DFT results

1. Mg3CdTe4 (space group P-43m), Au on Cd's site, an ordered alloy, with chemical potentials relative to the elements of 0 eV for Au and 0 eV for Cd: r²SCAN+rVV10 with HSE06 band edges + a polaron self-interaction correction (remark: not checked against measurements) defect formation energy ΔH_D,q (q = 0, E_F = E_V) 2.01 eV
2. HfSiO4 (space group I41/amd), Na on Si's site, with the pure elements as reservoirs: HSE06 (remark: not checked against measurements) defect formation energy ΔH_D,q (q = -3, E_F = E_V) 19.36 eV
3. 3R-molybdenum disulfide (space group R3m), Li_Mo defect, in the growth that favours it most, with chemical potentials relative to the elements of -2.27 eV for Li and -2.97 eV for Mo: r²SCAN+rVV10 with HSE06 band edges (remark: an unsure finite-size correction; not checked against measurements) defect formation energy ΔH_D,q (q = -3, E_F = E_V) 6.42 eV
4. Al3N4Y (space group Cm), Sr_Al defect, an ordered alloy, on the 2a site with 4 N neighbours at a mean 1.96 Å, in the growth that favours it most, with chemical potentials relative to the elements of -0.75 eV for Sr and -2.23 eV for Al: r²SCAN with HSE06 band edges (remark: a lower state may be missing; the host itself is unstable; the chemical potentials are unsure; not converged with the cell's size; not checked against measurements) defect formation energy ΔH_D,q (q = -1, E_F = E_V) 2.51 eV, formation energy with the Fermi level at midgap 0.66 eV
5. MgZnO2 (space group Pmc21), Ce on Mg's site, an ordered alloy, in the growth that favours it most, with chemical potentials relative to the elements of -4.6 eV for Ce and -2.66 eV for Mg: r²SCAN with HSE06 band edges (remark: the host itself is unstable; the chemical potentials are unsure; not checked against measurements) defect formation energy ΔH_D,q (q = +1, E_F = E_V) -1.63 eV
6. AlGa3P4 (space group P-43m), W_i defect, an ordered alloy, in the growth that favours it most, with chemical potentials relative to the elements of 0 eV for W: r²SCAN with HSE06 band edges (remark: a lower state may be missing; the defect may not keep this charge in a larger cell; not checked against measurements) defect formation energy ΔH_D,q (q = -1, E_F = E_V) 7.35 eV
7. inverse spinel zinc orthostannate (space group P4_122), Gd_Sn defect, in the growth that favours it most, with chemical potentials relative to the elements of -8.25 eV for Gd and -3.41 eV for Sn: r²SCAN with HSE06 band edges (remark: the guest's 4f shell is frozen; not checked against measurements) defect formation energy ΔH_D,q (q = +1, E_F = E_V) 2.99 eV, defect formation energy ΔH_D,q (q = -1, E_F = E_V) 4.31 eV, formation energy with the Fermi level at midgap 2.68 eV
8. AlAs4In3 (space group P-43m), K_Al defect, an ordered alloy, in the growth that favours it most, with chemical potentials relative to the elements of -1.23 eV for K and -1.1 eV for Al: r²SCAN+rVV10 with HSE06 band edges (remark: not converged with the cell's size; not checked against measurements) defect formation energy ΔH_D,q (q = +2, E_F = E_V) 3.35 eV, defect formation energy ΔH_D,q (q = +1, E_F = E_V) 2.97 eV, defect formation energy ΔH_D,q (q = 0, E_F = E_V) 3.08 eV, defect formation energy ΔH_D,q (q = -2, E_F = E_V) 4.20 eV
9. Ge4SSe3 (space group P-1), Pt_i defect, an ordered alloy, in the growth that favours it most, with chemical potentials relative to the elements of -1.48 eV for Pt: r²SCAN+rVV10 with HSE06 band edges (remark: a lower state may be missing; an unsure finite-size correction; not checked against measurements) defect formation energy ΔH_D,q (q = +4, E_F = E_V) 2.03 eV
10. silicon carbodiimide nitride (space group Aea2), Ca_Si defect, with chemical potentials relative to the elements of -4.06 eV for Ca and -2.98 eV for Si: r²SCAN with HSE06 band edges (remark: the host itself is unstable; the chemical potentials are unsure; not converged with the cell's size; not checked against measurements) defect formation energy ΔH_D,q (q = -2, E_F = E_V) 8.81 eV, formation energy with the Fermi level at midgap 3.04 eV
11. Al7InN8 (space group Cm), Ir_In defect, an ordered alloy, with chemical potentials relative to the elements of -1.17 eV for Ir and 0 eV for In: r²SCAN with HSE06 band edges (remark: not checked against measurements) defect formation energy ΔH_D,q (q = +2, E_F = E_V) 1.11 eV, defect formation energy ΔH_D,q (q = +1, E_F = E_V) 2.83 eV, defect formation energy ΔH_D,q (q = 0, E_F = E_V) 5.27 eV, defect formation energy ΔH_D,q (q = -1, E_F = E_V) 8.37 eV, defect formation energy ΔH_D,q (q = -2, E_F = E_V) 12.47 eV, formation energy with the Fermi level at midgap 5.09 eV
12. zinc blende ZnS, W_i defect, in the growth that favours it most, with chemical potentials relative to the elements of 0 eV for W: r²SCAN with HSE06 band edges (remark: a lower state may be missing; an unsure finite-size correction; not checked against measurements) defect formation energy ΔH_D,q (q = +4, E_F = E_V) 1.96 eV, defect formation energy ΔH_D,q (q = +3, E_F = E_V) 1.35 eV
13. Al7BN8 (space group Cm), Li_Al defect, an ordered alloy, on the 4b site with 4 N neighbours at a mean 1.90 Å, in the growth that favours it most, with chemical potentials relative to the elements of -0.66 eV for Li and -2.23 eV for Al: r²SCAN with HSE06 band edges (remark: the host itself is unstable; the chemical potentials are unsure; not checked against measurements) defect formation energy ΔH_D,q (q = +1, E_F = E_V) 1.44 eV
14. WO3 (space group P21/c), interstitial Fe, in the growth that favours it most, with chemical potentials relative to the elements of -0.79 eV for Fe: r²SCAN with HSE06 band edges (remark: a lower state may be missing; not checked against measurements) defect formation energy ΔH_D,q (q = +4, E_F = E_V) -8.29 eV, defect formation energy ΔH_D,q (q = +3, E_F = E_V) -7.45 eV, defect formation energy ΔH_D,q (q = +2, E_F = E_V) -4.94 eV, formation energy with the Fermi level at midgap -2.79 eV
15. zinc selenide, Re_Zn defect, with chemical potentials relative to the elements of 0 eV for Re and 0 eV for Zn: r²SCAN with HSE06 band edges (remark: the defect may not keep this charge in a larger cell; an unsure finite-size correction; not checked against measurements) defect formation energy ΔH_D,q (q = +4, E_F = E_V) 3.30 eV
16. CdI2-type hafnium disulfide, Co_i defect, in the growth that favours it most, with chemical potentials relative to the elements of 0 eV for Co: r²SCAN+rVV10 with HSE06 band edges (remark: a lower state may be missing; not checked against measurements) defect formation energy ΔH_D,q (q = +3, E_F = E_V) -1.38 eV, defect formation energy ΔH_D,q (q = +2, E_F = E_V) -1.78 eV, defect formation energy ΔH_D,q (q = +1, E_F = E_V) -1.20 eV, defect formation energy ΔH_D,q (q = 0, E_F = E_V) 0.52 eV, defect formation energy ΔH_D,q (q = -1, E_F = E_V) 2.11 eV, formation energy with the Fermi level at midgap -0.28 eV
17. wurtzite BeO (space group P63mc), interstitial Ta, with the pure elements as reservoirs: HSE06 (remark: a lower state may be missing; an unsure finite-size correction; a hybrid suits this metal reservoir poorly; not checked against measurements) defect formation energy ΔH_D,q (q = +5, E_F = E_V) -5.88 eV
18. Ge4S3Se (space group P-1), As_Ge defect, an ordered alloy, on the 2i site with 2 S + 1 Se neighbours at a mean 2.47 Å, in the growth that favours it most, with chemical potentials relative to the elements of -0.16 eV for As and 0 eV for Ge: r²SCAN+rVV10 with HSE06 band edges (remark: not checked against measurements) defect formation energy ΔH_D,q (q = +1, E_F = E_V) 0.29 eV, defect formation energy ΔH_D,q (q = 0, E_F = E_V) 1.49 eV, defect formation energy ΔH_D,q (q = -1, E_F = E_V) 2.31 eV, formation energy with the Fermi level at midgap 1.10 eV